Simulation summary

* CoGa$_{5}$Y in P4/mmm, tetragonal: PBEsol+DMFT maximum long-time d-shell magnetic moment in the paramagnetic phase 0.070 μ_B, maximum instantaneous local moment of a d shell 1.368 μ_B, effective mass enhancement 1.107
* α-Fe, (110) in-plane biaxial strain of +3%: PBEsol+DMFT maximum long-time d-shell magnetic moment in the paramagnetic phase 1.753 μ_B, maximum instantaneous local moment of a d shell 2.336 μ_B
* FeMnZn$_{4}$ in Immm, orthorhombic, +2.25% shear deformation between [100] and [001]: PBEsol+DMFT maximum long-time d-shell magnetic moment in the paramagnetic phase 3.072 μ_B, maximum instantaneous local moment of a d shell 3.281 μ_B
* O$_{6}$RuTaTi in P4$_{2}$nm, tetragonal, -1.5% equibiaxial strain in (001), other strain components zero: PBEsol+DMFT maximum long-time d-shell magnetic moment in the paramagnetic phase 0.900 μ_B, maximum instantaneous local moment of a d shell 1.414 μ_B
* AgCo$_{6}$Ni in P4/mmm, tetragonal, pressurized to 9 GPa: PBEsol+DMFT maximum long-time d-shell magnetic moment in the paramagnetic phase 1.254 μ_B, maximum instantaneous local moment of a d shell 1.741 μ_B, effective mass enhancement 2.980
* Ca$_{2}$O$_{6}$RuTa in C2/m, monoclinic: PBEsol+DMFT maximum long-time d-shell magnetic moment in the paramagnetic phase 0.897 μ_B, maximum instantaneous local moment of a d shell 1.365 μ_B
* Co$_{2}$Ga$_{3}$Zr$_{3}$ in P$\bar{6}$2m, hexagonal, +4.5% shear deformation between [1$\bar{1}$00] and [0001]: PBEsol+DMFT maximum long-time d-shell magnetic moment in the paramagnetic phase 0.129 μ_B, maximum instantaneous local moment of a d shell 1.430 μ_B, effective mass enhancement 1.147
* Mn2IrCo2PdAl2 in P-4m2: PBEsol+DMFT maximum long-time d-shell magnetic moment in the paramagnetic phase 3.586 μ_B, maximum instantaneous local moment of a d shell 3.741 μ_B